Calculations on Si(NHSiH3)2(NH2)-NH2 + HO2⁻ (O-O intact) in aqueous solution, Si-N bond cleavage (silicon nitride cluster model) (associative attack at 1 molar etchant, with 3 more water molecules included explicitly) with LC-ωPBE-D3(BJ)/SMD//B3LYP-D4 (remark: this method missed its lab check; ωB97M-V's Si-N barriers are far below those from measured etch rates) yield a Gibbs free energy barrier at 25 °C (largest rise from the reactants or any preceding minimum) of 37.9 kJ mol⁻¹ and a log10 of the Eyring rate constant per bond (s⁻¹) at 25 °C and 1 M etchant of 6.2.

Calculations on the aqueous oxidation of the Si-Si bond of Si(SiH3)3-SiH3 (a cluster model of silicon) by ClO⁻ (3 further explicit waters, etchant at 1 mol/L, multistep oxidation) with r2SCAN-D4/SMD//B3LYP-D4 (remark: this method missed its lab check; only the oxidant's O transfer was searched, and its Cl transfer may be much faster) yield a Gibbs free energy barrier at 25 °C (largest rise from the reactants or any preceding minimum) of 41.4 kJ mol⁻¹ and a log10 of the Eyring rate constant per bond (s⁻¹) at 25 °C and 1 M etchant of 5.5.

Calculations on acid hydrolysis of the Si–N bond in the silicon nitride cluster model Si(NH2)2(OH)-NHSiH3 by H3O⁺ in aqueous solution (4 additional explicit water molecules, 1 M etchant, associative pathway, not the lowest path found) with LC-ωPBE-D3(BJ)/SMD//B3LYP-D4 (remark: this method missed its lab check; ωB97M-V's Si-N barriers are far below those from measured etch rates) yield a Gibbs free energy barrier at 25 °C (largest rise from the reactants or any preceding minimum) of 67.2 kJ mol⁻¹.

With ωB97M-V/C-PCM//B3LYP-D4, we obtain for the cleavage of the B–O bond in the borosilicate glass model cluster B(OH)2-OSi(OH)3 by aqueous H3PO4 (associative attack at 1 molar etchant, with 6 more water molecules included explicitly) (remark: this method missed its lab check) a Gibbs free energy barrier at 25 °C (largest rise from the reactants or any preceding minimum) of 56.7 kJ mol⁻¹ and a log10 of the Eyring rate constant per bond (s⁻¹) at 25 °C and 1 M etchant of 2.9.

With r2SCAN-D4/SMD//B3LYP-D4, we obtain for the SiH(GeH3)2-H cluster modelling SiGe, with its Si-H bond oxidized by CH3C(O)OOH + HF in aqueous solution (3 additional explicit water molecules, 1 M preassociated etchant, single-step oxidation) (remark: this method missed its lab check) a Gibbs free energy barrier at 25 °C (largest rise from the reactants or any preceding minimum) of 87.7 kJ mol⁻¹ and a log10 of the Eyring rate constant per bond (s⁻¹) at 25 °C and 1 M preassociated etchant of -2.6.

With ωB97M-V/SMD//B3LYP-D4, we obtain for aqueous-phase Si–O bond scission in the SiO2 cluster model Si(OSiH3)3-OSiH3 by HO2⁻ without O–O cleavage in the anion (associative attack at 1 molar etchant, with 3 more water molecules included explicitly) (remark: this method missed its lab check) a Gibbs free energy barrier at 25 °C (largest rise from the reactants or any preceding minimum) of 56.5 kJ mol⁻¹, a log10 of the Eyring rate constant per bond (s⁻¹) at 25 °C and 1 M etchant of 2.9 and a log10 of the bimolecular Eyring rate constant per bond (L mol⁻¹ s⁻¹, 25 °C, dilute limit) of 2.9.

Calculations on the aqueous-phase reaction of F⁻ with Si(OH)3-SiF3 (Si cluster model) that breaks the Si-Si bond (associative attack at 1 molar etchant, with 3 more water molecules included explicitly) with LC-ωPBE-D3(BJ)/SMD//B3LYP-D4 (remark: this method missed its lab check) yield a Gibbs free energy barrier at 25 °C (largest rise from the reactants or any preceding minimum) of 32.9 kJ mol⁻¹ and a log10 of the Eyring rate constant per bond (s⁻¹) at 25 °C and 1 M etchant of 7.0.

Calculations on the aqueous reaction of the HF2⁻ ion with GeF3-NHGe(OH)3 (a model cluster for the oxidised surface of germanium nitride) that breaks the Ge–N bond (associative attack at 1 molar etchant, with 3 more water molecules included explicitly) with PBE0-D3(BJ)/SMD//B3LYP-D4 (remark: this method missed its lab check) yield a Gibbs free energy barrier at 25 °C (largest rise from the reactants or any preceding minimum) of 48.1 kJ mol⁻¹ and a log10 of the Eyring rate constant per bond (s⁻¹) at 25 °C and 1 M etchant of 4.4.

With PBE0-D3(BJ)/SMD//B3LYP-D4, we obtain for the aqueous cleavage of the Si-N bond of Si(NH2)2(OH)-NH2 (a cluster model of silicon nitride) by HO2⁻ (keeping its O-O bond) (3 further explicit waters, etchant at 1 mol/L, an alternative to the lowest path found, associative path) (remark: this method missed its lab check; ωB97M-V's Si-N barriers are far below those from measured etch rates) a Gibbs free energy barrier at 25 °C (largest rise from the reactants or any preceding minimum) of 42.6 kJ mol⁻¹.

With ωB97M-V/SMD//B3LYP-D4, we obtain for the attack of HCl in water that splits the In–O bond of the anionic indium silicate model cluster [In(OH)3–OSi(OH)3]⁻ (with 3 extra waters treated explicitly, 1 mol L⁻¹ preassembled etchant, metal first coordinates the incoming group) (remark: this method missed its lab check; the metal has fewer neighbors than in many solids, so may react far more easily than its film; the metal may hold too few waters; ωB97M-V's barriers on metals are below measured ones; forms with a further bridge, which can be much lower, were left out) a Gibbs free energy barrier at 25 °C (largest rise from the reactants or any preceding minimum) of 25.8 kJ mol⁻¹ and a log10 of the Eyring rate constant per bond (s⁻¹) at 25 °C and 1 M preassociated etchant of 8.3.

With ωB97M-V/SMD//B3LYP-D4, we obtain for the aqueous cleavage of the Si-O bond of Si(CH2CH2CF3)(OH)2-OSiH3 (a cluster model of a low-k film or a silane's monolayer) by HF (associative attack at 1 molar etchant, with 3 more water molecules included explicitly) (remark: this method missed its lab check) a Gibbs free energy barrier at 25 °C (largest rise from the reactants or any preceding minimum) of 62.0 kJ mol⁻¹, a log10 of the Eyring rate constant per bond (s⁻¹) at 25 °C and 1 M etchant of 1.9 and a log10 of the bimolecular Eyring rate constant per bond (L mol⁻¹ s⁻¹, 25 °C, dilute limit) of 1.9.

With r2SCAN-D4/SMD//B3LYP-D4, we obtain for the attack by water, facilitated by aqueous H2PO4⁻, that cleaves the Si–N linkage of a Si(NHSiH3)3-NH2 cluster representing silicon nitride (3 additional explicit water molecules, 1 M etchant, associative pathway, not the lowest path found) (remark: this method missed its lab check; ωB97M-V's Si-N barriers are far below those from measured etch rates) a Gibbs free energy barrier at 25 °C (largest rise from the reactants or any preceding minimum) of 48.0 kJ mol⁻¹.

Calculations on Si-C bond rupture in the SiF3-CH2OH model cluster by HF(aq), representing a pristine or plasma-processed low-k film (3 additional explicit water molecules, 1 M etchant, associative pathway, not the lowest path found) with ωB97M-V/C-PCM//B3LYP-D4 (remark: this method missed its lab check) yield a Gibbs free energy barrier at 25 °C (largest rise from the reactants or any preceding minimum) of 136.0 kJ mol⁻¹.

Calculations on the Ge-Ge bond oxidation of Ge(GeH3)2(OH)-GeH3 (germanium cluster model) by H2O2 with NH3 in aqueous solution (3 more H2O in the explicit shell, preassociated etchant at 1 mol/L, alternative to the lowest route, oxidation in one elementary step) with PBE0-D3(BJ)/SMD//B3LYP-D4 (remark: this method missed its lab check; ωB97M-V's barriers for Ge and SiGe are far above those from measured etch rates) yield a Gibbs free energy barrier at 25 °C (largest rise from the reactants or any preceding minimum) of 93.8 kJ mol⁻¹.

Calculations on Si–Si bond scission by NH2O⁻ in water for the silicon model cluster SiH2(OH)–SiH3 (3 additional explicit water molecules, 1 M etchant, associative pathway, not the lowest path found) with LC-ωPBE-D3(BJ)/SMD//B3LYP-D4 (remark: this method missed its lab check) yield a Gibbs free energy barrier at 25 °C (largest rise from the reactants or any preceding minimum) of 47.7 kJ mol⁻¹.

Calculations on the Si–H bond of Si(CH3)3–H, a cluster model of hydrogen-rich SiC or SiCO, cleaved by OH⁻ in water (associative attack at 1 molar etchant, with 3 more water molecules included explicitly) with LC-ωPBE-D3(BJ)/SMD//B3LYP-D4 (remark: this method missed its lab check) yield a Gibbs free energy barrier at 25 °C (largest rise from the reactants or any preceding minimum) of 87.0 kJ mol⁻¹ and a log10 of the Eyring rate constant per bond (s⁻¹) at 25 °C and 1 M etchant of -2.4.

With PBE0-D3(BJ)/SMD//B3LYP-D4, we obtain for the aqueous cleavage of the Ge-H bond of GeH3-H by acid hydrolysis with H3O⁺ (3 further explicit waters, etchant at 1 mol/L, direct path with no adduct) (remark: this method missed its lab check; ωB97M-V's barriers for Ge and SiGe are far above those from measured etch rates) a Gibbs free energy barrier at 25 °C (largest rise from the reactants or any preceding minimum) of 139.3 kJ mol⁻¹ and a log10 of the Eyring rate constant per bond (s⁻¹) at 25 °C and 1 M etchant of -11.6.

Calculations on the aqueous oxidation of the Ge-Si bond of Ge(OH)-Si at a corner of a ten-atom cage cut from silicon and capped with H, as on a (111) face, with Si elsewhere (a cluster model of SiGe) by peracetic acid (1 M etchant, +3 explicit H2O, multi-step oxidation) with ωB97M-V/C-PCM//B3LYP-D4 (remark: this method missed its lab check; ωB97M-V's barriers for Ge and SiGe are far above those from measured etch rates) yield a Gibbs free energy barrier at 25 °C (largest rise from the reactants or any preceding minimum) of 81.3 kJ mol⁻¹ and a log10 of the Eyring rate constant per bond (s⁻¹) at 25 °C and 1 M etchant of -1.4.

Calculations on the aqueous-phase hydrolysis of the Si-O linkage by water in the Si(OH)F2-OSiH3 cluster representing SiO2 (associative route in pure H₂O, 4 explicit waters in addition to the reactants) with r2SCAN-D4/SMD//B3LYP-D4 (remark: this method missed its lab check) yield a Gibbs free energy barrier at 25 °C (largest rise from the reactants or any preceding minimum) of 33.9 kJ mol⁻¹ and a lg(k/s⁻¹) per bond from Eyring theory in pure H2O at 25 °C of 6.9.

Calculations on Sc–N bond cleavage in Sc(OH)2(H2O)-NHSc(OH)2(H2O) (a cluster model of ScN) by HF in aqueous solution (extra explicit waters: 3, etchant: 1 M, path: new group binds to the metal first) with r2SCAN-D4/SMD//B3LYP-D4 (remark: this method missed its lab check; the metal has fewer neighbors than in many solids, so may react far more easily than its film; the metal may hold too few waters; ωB97M-V's barriers on metals are below measured ones; forms with a further bridge, which can be much lower, were left out) yield a Gibbs free energy barrier at 25 °C (largest rise from the reactants or any preceding minimum) of 39.7 kJ mol⁻¹ and a log10 of the Eyring rate constant per bond (s⁻¹) at 25 °C and 1 M etchant of 5.8.

With PBE0-D3(BJ)/SMD//B3LYP-D4, we obtain for the aqueous cleavage of the Si-H bond of SiF3-H by F⁻ with NH4⁺ (3 extra explicit H2O, [preassociated etchant] = 1 M, associative mechanism) (remark: this method missed its lab check) a Gibbs free energy barrier at 25 °C (largest rise from the reactants or any preceding minimum) of 60.6 kJ mol⁻¹ and a log10 of the Eyring rate constant per bond (s⁻¹) at 25 °C and 1 M preassociated etchant of 2.2.

Calculations on the reaction in which HF2⁻, accompanied by NH4⁺, splits the Si–N bond of the silicon nitride model fragment SiH(OH)2-NHSiH3 in an aqueous medium (3 extra explicit H2O, [preassociated etchant] = 1 M, associative mechanism) with PBE0-D3(BJ)/SMD//B3LYP-D4 (remark: this method missed its lab check; ωB97M-V's Si-N barriers are far below those from measured etch rates) yield a Gibbs free energy barrier at 25 °C (largest rise from the reactants or any preceding minimum) of 44.0 kJ mol⁻¹ and a log10 of the Eyring rate constant per bond (s⁻¹) at 25 °C and 1 M preassociated etchant of 5.1.

With PBE0-D3(BJ)/SMD//B3LYP-D4, we obtain for the aqueous cleavage of the Si-C bond of Si(OH)2-CH2 in the ring Si(OH)2CH2(SiH2CH2) (a cluster model of SiC or SiCO) by acid hydrolysis with H3O⁺ (extra explicit H2O: 3, etchant: 1 mol/L, pathway: direct, no adduct) (remark: this method missed its lab check; probably too high, as the hydronium must stay beside the bond) a Gibbs free energy barrier at 25 °C (largest rise from the reactants or any preceding minimum) of 107.2 kJ mol⁻¹ and a log10 of the Eyring rate constant per bond (s⁻¹) at 25 °C and 1 M etchant of -6.0.

With DLPNO-CCSD(T)/CBS//B3LYP-D4 plus ωB97M-V/SMD solvation, we obtain for Al–N bond cleavage in Al(OH)2(H2O)-NHAl(OH)2(H2O) (a cluster model of AlN) by HCl in aqueous solution (direct reaction with 1 M pre-associated etchant without forming an adduct, 3 extra explicit solvent waters) (remark: this method missed its lab check; the metal has fewer neighbors than in many solids, so may react far more easily than its film; the metal may hold too few waters; ωB97M-V's barriers on metals are below measured ones; forms with a further bridge, which can be much lower, were left out) a Gibbs free energy barrier at 25 °C (largest rise from the reactants or any preceding minimum) of 62.0 kJ mol⁻¹ and a log10 of the Eyring rate constant per bond (s⁻¹) at 25 °C and 1 M preassociated etchant of 1.9.

With LC-ωPBE-D3(BJ)/SMD//B3LYP-D4, we obtain for the GeH(SiH3)2-H cluster modelling SiGe, with its Ge-H bond oxidized by CH3C(O)OOH + HF in aqueous solution (3 additional explicit water molecules, 1 M preassociated etchant, single-step oxidation) (remark: this method missed its lab check; B3LYP-D4 and ωB97M-V disagree, so the saddle may be misplaced; ωB97M-V's barriers for Ge and SiGe are far above those from measured etch rates) a Gibbs free energy barrier at 25 °C (largest rise from the reactants or any preceding minimum) of 144.2 kJ mol⁻¹ and a log10 of the Eyring rate constant per bond (s⁻¹) at 25 °C and 1 M preassociated etchant of -12.5.

With ωB97M-V/SMD//B3LYP-D4, we obtain for the aqueous cleavage of the Si-B bond of SiH2(OH)-BH3⁻ (a cluster model of boron-doped silicon) by water (helped by H3PO4) (extra explicit H2O: 3, etchant: 1 mol/L, pathway: direct, no adduct) (remark: this method missed its lab check) a Gibbs free energy barrier at 25 °C (largest rise from the reactants or any preceding minimum) of 79.8 kJ mol⁻¹, a log10 of the Eyring rate constant per bond (s⁻¹) at 25 °C and 1 M etchant of -1.2 and a log10 of the bimolecular Eyring rate constant per bond (L mol⁻¹ s⁻¹, 25 °C, dilute limit) of -1.2.

Calculations on the aqueous-phase hydrolysis of the Si-O linkage by water in the Si(OH)2F-OSi(OH)3 cluster representing SiO2 (associative route in pure H₂O, 2 explicit waters in addition to the reactants) with DLPNO-CCSD(T)/CBS//B3LYP-D4 plus ωB97M-V/SMD solvation (remark: this method missed its lab check) yield a Gibbs free energy barrier at 25 °C (largest rise from the reactants or any preceding minimum) of 70.8 kJ mol⁻¹ and a lg(k/s⁻¹) per bond from Eyring theory in pure H2O at 25 °C of 0.4.

With ωB97M-V/C-PCM//B3LYP-D4, we obtain for the aqueous cleavage of the Si-O bond of Si(CH3)(OH)2-OSiH3 (a cluster model of a low-k organosilicate) by HF2⁻ (1 further explicit water, etchant at 1 mol/L, associative path) (remark: this method missed its lab check; with so few waters the barrier may be far off) a Gibbs free energy barrier at 25 °C (largest rise from the reactants or any preceding minimum) of 55.4 kJ mol⁻¹ and a log10 of the Eyring rate constant per bond (s⁻¹) at 25 °C and 1 M etchant of 3.1.

With ωB97M-V/SMD//B3LYP-D4, we obtain for the cleavage of the Si-C bond of SiF3-C2H5 by water in aqueous solution, with SiF3-C2H5 as a cluster model of a low-k film as made or after a plasma (3 additional explicit water molecules, pure water, associative pathway, not the lowest one found) (remark: this method missed its lab check) a Gibbs free energy barrier at 25 °C (largest rise from the reactants or any preceding minimum) of 148.5 kJ mol⁻¹.

Calculations on the aqueous cleavage of the In-P bond of In(OH)2(H2O)-PH2 (a cluster model of InP) by H2SO4 (3 further explicit waters, etchant at 1 mol/L, its parts already together, a path on which the metal first binds the new group) with ωB97M-V/SMD//B3LYP-D4 (remark: this method missed its lab check; the metal has fewer neighbors than in many solids, so may react far more easily than its film; the metal may hold too few waters; ωB97M-V's barriers on metals are below measured ones) yield a Δ‡G at 25 °C (greatest increase from the reactants or any preceding local minimum, counting those off the path) of 87.7 kJ mol⁻¹ and a log10 of the Eyring rate constant per bond (s⁻¹) at 25 °C and 1 M preassociated etchant of -2.6.

With r2SCAN-D4/SMD//B3LYP-D4, we obtain for the aqueous cleavage of the Ge-O bond of Ge(OGeH3)2(OH)-OGeH3 (a cluster model of GeO2) by water (3 further explicit waters, in pure water, associative path) (remark: this method missed its lab check) a Gibbs free energy barrier at 25 °C (largest rise from the reactants or any preceding minimum) of 48.9 kJ mol⁻¹ and a lg(k/s⁻¹) per bond from Eyring theory in pure H2O at 25 °C of 4.2.

Calculations on the aqueous cleavage of the Si-N bond of Si(OH)3-NHSiH3 (a cluster model of silicon nitride) by F⁻ (6 further explicit waters, etchant at 1 mol/L, associative path) with ωB97M-V/SMD//B3LYP-D4 (remark: this method missed its lab check; ωB97M-V's Si-N barriers are far below those from measured etch rates) yield a Gibbs free energy barrier at 25 °C (largest rise from the reactants or any preceding minimum) of 47.8 kJ mol⁻¹, a log10 of the Eyring rate constant per bond (s⁻¹) at 25 °C and 1 M etchant of 4.4 and a log10 of the bimolecular Eyring rate constant per bond (L mol⁻¹ s⁻¹, 25 °C, dilute limit) of 4.4.